Simulation summary

r2SCAN gives Tb4Si3S12 (P2_1/c) a 5d-projected electron count per Tb site in the occupied bands of 1.7, a 3p-projected electron count per Si site in the occupied bands of 2.2, a 3p-projected electron count per S site in the occupied bands of 4.7 and a mean energy of the filled sulfur 3p states measured from the valence band edge of -2.23 eV.
r2SCAN gives Sn4La3Ca3 (Amm2) a 5p-projected electron count per Sn site in the occupied bands of 3.3 and an occupied Sn 5p band centre relative to EF of -1.73 eV.
r2SCAN gives Sc6Au5Zn (Cmmm) a 3d-projected electron count per Sc site in the occupied bands of 1.9, an occupied Sc 3d band centre relative to EF of -2.29 eV, a 5d-projected electron count per Au site in the occupied bands of 9.6, an occupied Au 5d band centre relative to EF of -5.26 eV, a 3d-projected electron count per Zn site in the occupied bands of 9.9 and an occupied Zn 3d band centre relative to EF of -7.38 eV.
r2SCAN gives AuNb4C2Sb (P-6m2) a 4d-projected electron count per Nb site in the occupied bands of 4.1, an occupied Nb 4d band centre relative to EF of -3.25 eV, a 5d-projected electron count per Au site in the occupied bands of 9.5, an occupied Au 5d band centre relative to EF of -4.64 eV, a 2p-projected electron count per C site in the occupied bands of 3.2 and an occupied C 2p band centre relative to EF of -4.58 eV.